ZnThN2 in Pmmn, No. 59
functional: PET-OMat-S+D3(BJ) (machine-learned potential)
bulk elastic modulus: 105 GPa

Nb4Ru in R-3m, No. 166
functional: PET-OMat-S (machine-learned potential)
bulk elastic modulus: 195 GPa

IrPTe in Pmn21
functional: GGA-PBEsol
bulk elastic modulus: 164 GPa

CaCP2 in R-3m, No. 166
functional: PET-MAD-S 1.6 (machine-learned potential)
bulk elastic modulus: 34 GPa

Mg8Cu2AlZn in P422, No. 89
functional: HSE
bulk elastic modulus: 51 GPa

Cu2CdSiS2Se2 in Fmm2, No. 42
functional: PBEsol+D3
bulk elastic modulus: 83 GPa

Mo6CoCu in Pm-3, No. 200
functional: MACE-MPA-0 (machine-learned potential)
bulk elastic modulus: 263 GPa

Mg2AsN3 in Cmc21
functional: r²SCAN
bulk elastic modulus: 145 GPa